Computed values

Calculations on PbAt$_2$ (Cmc2$_1$) with r2SCAN+rVV10 yield a lattice parameter a of 4.608 angstrom, a cell length b of 7.984 angstrom, a c-axis length of 14.52 angstrom, a mass density of 7.798 g cm⁻³, a ⟨d$_{NN}$⟩ of 3.311 angstrom and an average bond length from At to its 3 closest atoms of 3.312 angstrom.
Calculations on Sc$_3$VRu$_4$ (P4/mmm) with r2SCAN yield a lattice parameter a of 3.121 angstrom and a c-axis length of 12.73 angstrom.
Calculations on silver tetracyanoborate (P$\bar{4}$3m) with r2SCAN yield a lattice parameter a of 5.744 angstrom. Experimentally, it has a = 5.732 Å (cubic).
Calculations on Pb substituting for Mo in B2 MoW (Pm-3m) (6.25% Pb) with r2SCAN yield a lattice parameter a of 3.173 angstrom, an average of the 8 shortest interatomic distances from the doping site of 2.843 angstrom and a relative change in mean atomic volume of 1.360 %.
Calculations on Ag$_2$Tl$_2$S$_3$Se (P1) with r2SCAN yield a lattice parameter a of 5.946 angstrom, a cell length b of 6.031 angstrom, a c-axis length of 7.258 angstrom, a mass density of 6.264 g cm⁻³, a ⟨d$_{NN}$⟩ of 2.555 angstrom and an average bond length from Se to its 4 closest atoms of 2.673 angstrom.
With r2SCAN+rVV10, we obtain for an As atom occupying a Se lattice site (AsSe) in WSeTe (Pmmn) (1 in 8) a lattice parameter a of 3.427 angstrom, a cell length b of 13.74 angstrom, a c-axis length of 5.928 angstrom, an average of the 3 shortest interatomic distances from the doping site of 2.546 angstrom and a relative change in mean atomic volume of -0.488 %.
Calculations on Mg5In6Al (Immm) with r2SCAN yield a lattice parameter a of 4.536 angstrom, a cell length b of 8.725 angstrom and a c-axis length of 13.61 angstrom.
Calculations on an In atom occupying an Au lattice site (InAu) (next to 4 Au and 8 Pd) in TiPd$_4$Au$_3$ (C2/m) (1 in 12) with r2SCAN yield a lattice parameter a of 5.713 angstrom, a cell length b of 5.715 angstrom, a c-axis length of 8.304 angstrom, an average of the 12 shortest interatomic distances from the doping site of 2.873 angstrom and a relative change in mean atomic volume of 0.442 %.
Calculations on In substituting for Al (site 1 of 3) in Y2IrPt3Al4 (P-4m2) (1 in 16) with r2SCAN yield a lattice parameter a of 4.184 angstrom, a c-axis length of 10.44 angstrom, an average of the 4 shortest interatomic distances from the doping site of 2.663 angstrom and a relative change in mean atomic volume of 1.028 %.
With r2SCAN, we obtain for As substituting for Ni in ilmenite NiTiO3 (R-3) (1 in 8) (remark: not the ground state) a lattice parameter a of 5.058 angstrom, a c-axis length of 13.88 angstrom, an average of the 6 shortest interatomic distances from the doping site of 2.126 angstrom and a relative change in mean atomic volume of 2.500 %.
With r2SCAN, we obtain for Cd$_3$HgS$_3$Se (Cm) a lattice parameter a of 15.54 angstrom, a cell length b of 4.217 angstrom and a c-axis length of 7.290 angstrom.
With PBEsol, we obtain for Lu$_2$MnSe$_4$ spinel a lattice parameter a of 11.26 angstrom. In experiments on it, a = 11.4 Å (spinel).
With r2SCAN, we obtain for Ba$_2$ScHfO$_6$ (Fm$\bar{3}$m) a lattice parameter a of 8.358 angstrom.
With HSE06, we obtain for a S atom occupying a Te lattice site (STe) in BeCd$_3$Te$_4$ (P$\bar{4}$3m) (1 in 16) a lattice parameter a of 6.280 angstrom, a mean nearest-neighbor distance d$_{NN}$ of the dopant site of 2.127 angstrom and a relative change in mean atomic volume of -2.100 %.
With r2SCAN, we obtain for a Ni atom occupying a Sn lattice site (NiSn) in stannite copper cadmium tin selenide (I$\bar{4}$2m) (1 in 4) a lattice parameter a of 5.803 angstrom, a c-axis length of 11.35 angstrom, an average of the 4 shortest interatomic distances from the doping site of 2.344 angstrom and a relative change in mean atomic volume of -2.850 %.
With r2SCAN, we obtain for a Si atom occupying a Ge lattice site (SiGe) in Sc$_3$NiGa$_3$Ge$_2$ (P31m) (1 in 6) a lattice parameter a of 6.633 angstrom, a c-axis length of 3.939 angstrom, an average of the 9 shortest interatomic distances from the doping site of 2.721 angstrom and a relative change in mean atomic volume of -0.589 %.